compound & symmetry & case & theory & remark & result \\
\hline
restructured a-Si3N4 with NH2 and NH & - & one impact of a neutral 25 eV He atom, incident along the normal, aimed at a point 0.1 Å from the highest Si atom, on a line that passes 0.60 Å from H 0.7 Å above the top and 0.66 Å from N at the top, slab at 0 K & r2SCAN molecular dynamics & one trajectory, not a mean; a learned potential made the glass & maximum recoil energy Er,max of H slab atoms 3.58 eV \\
molybdenum (Mo) & Im-3m, cubic & Ta-C pair (Ta on Mo's site and interstitial C), cell with 108 lattice sites, defect–defect distance 1.99 Å, 4 bridging host atoms, C 5-fold coordinated to Mo & RPBE on rescaled r2SCAN geometries & not checked against measurements & binding energy Eb (positive values indicate an attractive interaction) -0.266 eV \\
O vacancy in the near-interface region of SiO2 on polar-face Al0.25Ga0.75N & - & 5.8 Å inside the a-SiO2 layer, measured from interface 2 with the N-face (000-1) of Al0.25Ga0.75N, site bonded to 2 Si atoms & r2SCAN meta-GGA & one site in one model; shallow levels aren't counted; a nearby site is lower; a lower state of another sort isn't counted & charge state with minimum formation energy at the Al0.25Ga0.75N VBM 2 e; stable charge q at the Al0.25Ga0.75N conduction-band edge Fermi level position 0.00 e \\
Sn & I41/amd & white-tin-type structure, in tension along [001], other stresses relaxed & r2SCAN meta-GGA & past the first instability in r2SCAN & minimum phonon frequency over q-points commensurate with a small supercell at a tensile strain of 5% (excluding acoustic modes at Γ, imaginary given as negative) -0.28 THz; minimum phonon frequency over q-points commensurate with a small supercell at a tensile strain of 7.5% (excluding acoustic modes at Γ, imaginary given as negative) -1.25 THz; minimum phonon frequency over q-points commensurate with a small supercell at a tensile strain of 12.5% (excluding acoustic modes at Γ, imaginary given as negative) -1.77 THz \\
aqueous Si-H bond oxidation of SiF3-H by H2O2 (with HF) & - & 3 extra waters included explicitly, relative to the preassociated etchant at 1 M, multistep oxidation path & ωB97M-V/C-PCM//B3LYP-D4 & this method missed its lab check & overall free-energy barrier ΔG‡ (25 °C, largest climb from the reactants or any earlier minimum) 85.3 kJ mol⁻¹; base-10 logarithm of the per-bond Eyring rate in s⁻¹ at 25 °C and a pre-associated etchant concentration of 1 mol L⁻¹ -2.1 \\
oxygen vacancy (V_O) in amorphous InGaZnO4 quenched at 3 K/ps & - & mean of the values at the individual sites & HSE06 (relaxed in HSE06) & a learned potential made the glass; not checked against measurements; the RPA puts such levels lower in energy; leaves out sites that trap nothing, so probably too deep for the whole film; some of its traps are shallow in r2SCAN, and may ionise in a larger cell & charge-state transition level (+2/0) under the CBM -0.15 eV; depth of the ε(+2/0) transition level below the CBM, after any downhill hop at each charge -0.23 eV \\
α-cristobalite SiO2(101) with a single-silanol density of 4.9 nm⁻² & - & band of the O-H stretch of hydrogen-bonded OH bonded to Hf and Si (one mode per cell) at the reacting site after the step O-H* + HfI4 → O-HfI3* + HI, slab model with a cell area of 1.6 nm² & r2SCAN+rVV10 & such values missed their lab check in r2SCAN+rVV10; the product may have lower forms & harmonic vibrational wavenumber ν̃ 3491 cm⁻¹; harmonic frequency with H replaced by D 2543 cm⁻¹ \\
intact Ga–O bond near the interface of amorphous SiO2 on a β-Ga2O3(-201) substrate & - & 0.0 Å into the β-Ga2O3 from interface 1, total charge 0, reaction: Ga-O + HCl → Ga-Cl + H-O & HSE06 hybrid DFT & one path at one site in one model; the bonds that change differ from those named; not checked against measurements & initial-state energy on the reaction path, measured from the bare neutral site and isolated HCl 0.69 eV; transition-state energy relative to the isolated neutral site and gas-phase HCl 2.08 eV; ΔEFS vs. neutral site + HCl(g) 0.46 eV \\
additional Ti atom in F-doped silica glass (SiOF) with 7% F & - & total cell charge 0, mean over cells of the lowest-energy site & r2SCAN meta-GGA & this method missed its lab check; the glass is a bond-switching model & shortest Ti–X distance (X = any atom) 1.84 Å \\
the reaction Al(CH3CH(CH2)CH3)(EtCp)* → Al(EtCp)* + CH3CH(CH2)CH3* on Al-terminated NiAl(100) & - & - & rev-vdW-DF2 & this method puts whole depositions too far uphill; an adsorbate's ring lies on the surface, and has nearly left its metal & ΔE_rxn (species adsorbed separately) -0.34 eV \\
a free-standing (110) film of 4 cation layers cut from rutile (P42/mnm) SnO2 & - & 2×1 cell, with 1 × (3 O replaced by 2 N) on each face per 43 Å² cell & r2SCAN+rVV10 & the same calculation in HSE06 missed its lab check; the k-mesh can miss a band edge & ionization energy from the bulk VBM averaged over both surfaces 7.79 eV \\
Cu(hfac)2/O2 thermal ALD of Cu on Cu(111) & - & doses: 10 Pa for 2 s then 100 Pa for 10 s, with 5 s purges, hfac: hexafluoroacetylacetonate & a mean-field microkinetic model on optB88-vdW//rev-vdW-DF2 (worse than guessing on published processes) & this model missed its lab check; the growth of metal is probably false, as such processes give oxides; the precursor already loosens a ligand as it lands; the model has no sink for the precursor's carbon, so any that stays limits growth; saturation is unsure, as dense layers rebuild the surface; no growth of Cu, with solid C favoured; that may be false, as this functional puts deposition too far uphill & net Cu loading per cycle at T = 100 °C 0.00 atoms/nm²; net Cu loading per cycle at T = 200 °C 0.00 atoms/nm²; net Cu loading per cycle at T = 300 °C 0.00 atoms/nm²; net Cu loading per cycle at T = 400 °C 0.00 atoms/nm² \\
amorphous In-Ga oxide (In:Ga = 1:5) & - & O atom (bonded to 2 In and 1 Ga; 2.87 Å from the defect) at an O vacancy holding one H (charge +1; as H on metal; the missing O was bonded to 1 In and 2 Ga; nearest metals Ga at 1.6 Å, Ga at 2.0 Å, In at 2.5 Å, Ga at 3.3 Å and Ga at 3.6 Å) & HSE06 on r2SCAN geometries & such values missed their lab check; a learned potential made the glass & ¹⁷O quadrupole coupling constant (C_Q) 4.92 MHz \\
indium phosphide (InP) & F-43m, cubic & ordered alloy with B on 1 of 8 In sites, neutral In7BP8 supercell, space group F-43m, uniaxial tension along [111], all other stress components relaxed & RPBE & the structure may change to another form before the highest stress & true stress in tension at 19.7% strain 7.80 GPa; true stress in tension at 22.2% strain 7.66 GPa; true stress in tension at 24.7% strain 6.94 GPa \\
dissociation of adsorbed Ir(CH2CHCHCH2) into adsorbed Ir(CH2CHCHCH) and H on Ir(100) & - & - & rev-vdW-DF2 & - & length of the breaking C-H bond in the transition state 1.49 Å; imaginary frequency of the transition state (magnitude, rigid slab) 756 cm⁻¹; net Bader charge on the adsorbate in the activated complex -0.18 e; ZPE correction to the forward barrier -0.16 eV \\
vacant O site near the amorphous Al2O3/monolayer MoS2 interface & - & 3.7 Å into the amorphous Al2O3 from interface 1, total charge +1, reaction: H in the O vacancy → the vacancy + H on a nearby anion & HISS + transition-state theory with a kT/h prefactor & one path at one site in one model; not checked against measurements & log10 kf (kf in s⁻¹, ZPE-corrected) at 125 °C -29.5; log10 kf (kf in s⁻¹, ZPE-corrected) at 400 °C -12.0; log10(k_rev/s⁻¹) with zero-point energy correction at 125 °C 10.3; log10(k_rev/s⁻¹) with zero-point energy correction at 400 °C 11.6 \\
tantalum carbide (TaC) & Fm-3m, cubic & free-standing 0.6 nm diameter [110] nanowire, wire stoichiometry Ta4C4, 8 atoms in the 1D unit cell & RPBE on rescaled r2SCAN geometries & - & smeared DOS at EF (Fermi level inside the gap) 0.0835 states/(eV atom) \\
a-Al2O3 on bixbyite-type In2O3(001) & - & O atom (bonded to 3 Al at 1.82 to 1.93 Å; 2.8 Å from the defect's centre; 4.6 Å into the amorphous Al2O3 from the interface) at an O vacancy (charge 0; 1.9 Å into the amorphous Al2O3 from the interface) in a stack & HSE06 ΔSCF & atoms' shifts narrowly missed their lab check; one small model of the interface; includes this model's interface dipole & core-level O 1s binding-energy shift (relative to the mean line inside the bixbyite In2O3 without the defect) 1.21 eV \\
aluminum nitride (AlN) & - & Mg–vacancy defect pair (Mg_Al–V_N), charge +1, spin 1/2, about Cs symmetry, nucleus: Al with 3 N at 1.83 to 1.85 Å, with the most spin, mean of 2 alike & PBEsol on HSE06 geometries & - & ²⁷Al nuclear quadrupole coupling constant (NQCC) 21.9 MHz; net spin within the atom's Voronoi cell 0.208 electrons \\
amorphous phase of In-Ga-Zn-O with 10:1:1 cation stoichiometry & - & O atom (bonded to 3 In and 1 Ga at 2.00 to 2.36 Å), defect-free quenched configuration #6 & HSE06 on r2SCAN geometries & such values missed their lab check; a learned potential made the glass & ¹⁷O quadrupole coupling constant (C_Q) 1.74 MHz \\
the gas-phase dissociative ionization e⁻ + MgCp(tBu) → MgCp⁺ + tBu + 2 e⁻ & - & - & r2SCAN-D4//ωB97X-D3(BJ) & not checked against measurements & thermochemical onset at 0 K 8.37 eV \\
Al8SbAs7 & F-43m, cubic & interstitial C atom, ordered structure, atoms exchanged with the bulk elements & r2SCAN with HSE06 band edges & a lower state may be missing; not checked against measurements & formation energy ΔEf with the Fermi level at the center of the bandgap 3.90 eV; lowest-formation-energy charge state at midgap 0.00 e \\
Si–Ge bond oxidation by peracetic acid in water (SiF3–Ge(SiH3)3 cluster model of SiGe) & - & extra explicit H2O: 3, etchant: 1 mol/L, reaction type: multistep oxidation & ωB97M-V/SMD//B3LYP-D4 & this method missed its lab check; ωB97M-V's barriers for Ge and SiGe are far above those from measured etch rates & gas-phase electronic contribution to the activation free energy at 25 °C 22.8 kJ mol⁻¹; implicit solvation term in ΔG‡ (25 °C) -56.2 kJ mol⁻¹; ZPE correction to the activation free energy at 25 °C 10.0 kJ mol⁻¹; thermal enthalpy term ΔH‡_therm of the Gibbs energy of activation at 25 °C -4.7 kJ mol⁻¹; −TΔ‡S (25 °C) 68.9 kJ mol⁻¹ \\
gas-phase adduct of Sn(CH3)(OH)3 with H2O preceding protonolysis to Sn(OH)4 and CH4 & - & spin multiplicity 1 & PW6B95-D3(BJ)//ωB97X-D3(BJ) & not checked against measurements & H_rel (298 K, separated reactants as zero) -37.3 kJ mol⁻¹ \\
a-In-Zn-O (cation ratio In:Zn = 1:2) & - & O atom (bonded to 4 Zn; 2.91 Å from the defect) at interstitial H (charge +1; as a hydroxyl; nearest metals Zn at 2.5 Å, Zn at 2.6 Å, Zn at 2.6 Å, Zn at 2.7 Å and Zn at 2.9 Å) & LAK on r2SCAN geometries & such values missed their lab check; a learned potential made the glass & ¹⁷O quadrupole coupling constant (C_Q) -3.46 MHz \\
A-lanthanum oxide & - & F–vacancy defect pair (F_O–V_La), charge -3, spin 1/2, on the O site with 4 La at a mean 2.39 Å, about Cs symmetry, nucleus: La with 7 O at 2.31 to 2.72 Å, 3.96 Å from the atom with the most spin, mean of 2 alike & HSE06 hybrid DFT & hardly checked against measurements for such a metal; the orbital term is left out, and may be large; the isotropic part lacks core polarization & isotropic HFCC for lanthanum-139 17.0 MHz; anisotropic HF constant b of ¹³⁹La (defined by A∥ = a + 2b) 0.27 MHz \\
germanium (Ge) & - & W substitutional, at the measured lattice, charge -1, spin 1/2, about D2d symmetry, nucleus: Ge with 4 Ge at 2.44 to 2.46 Å, 4.01 Å from the atom with the most spin, mean of 8 alike & r2SCAN on HSE06 geometries & - & net spin within the atom's Voronoi cell 0.004 electrons \\
GaAlAs2 (P-4m2) containing 1.4×10²¹ Be atoms/cm³ in place of 12.5% of the Ga atoms & - & ordered alloy, periodically repeated neutral dopants, lattice constants fixed at the undoped r2SCAN values, no SOC & LAK on r2SCAN geometries & the same calculation in HSE06 missed its lab check & c-axis optical effective mass of the pure host with the Fermi level rigidly shifted to give the same hole density 0.527 m0; rigid-band basal-plane (⊥ c) hole optical mass of the dopant-free host at the same carrier concentration 0.525 m0 \\
monoclinic ZrO2 & P21/c & Si on Zr's site next to interstitial O, charge +1, spin 1/2, about C1 symmetry, nucleus: Zr with 8 O at 2.04 to 2.71 Å, 2.71 Å from the atom with the most spin & HSE06 hybrid DFT & the isotropic part is numerically unsure by about 3 MHz; the isotropic part lacks core polarization & isotropic component of the ⁹¹Zr hyperfine tensor 2.93 MHz \\
the reaction SiH2SiH2* → 2 SiH2* on Si-terminated HfSi(210) (axes b < c < a) & - & - & harmonic transition-state theory on r2SCAN+rVV10//rev-vdW-DF2 & the same calculation in rev-vdW-DF2 missed its lab check on barriers & log10 kf(200 °C) in s⁻¹ 2.8; log10 kf(300 °C) in s⁻¹ 4.6; log10 kf(400 °C) in s⁻¹ 5.8; log10 kb (s⁻¹ per site, unit coverages) at 300 °C 7.3 \\
an O vacancy holding one H in amorphous Sn-Zn oxide (Sn:Zn = 1:2) & - & mean over sites & DD-PBE0 & a learned potential made the glass; not checked against measurements; some of its traps are shallow in r2SCAN, and may ionise in a larger cell & charge-state transition level (+1/−1) under the CBM -0.14 eV; depth of the ε(+1/-1) transition level below the CBM, after any downhill hop at each charge -0.26 eV \\
O dangling bond singly back-bonded to Si near the interface of SiO2 on an Si(111) substrate & - & a-SiO2, 4.2 Å from interface 1, EF at Si VBM, chemical potential from the H2 molecule & r2SCAN meta-GGA & one site in one model; the defect moves or rebonds away from this site; its rebonding leaves an atom further out short of a bond; not checked against measurements & E_form(q = 0) with respect to the H-passivated site 0.30 eV \\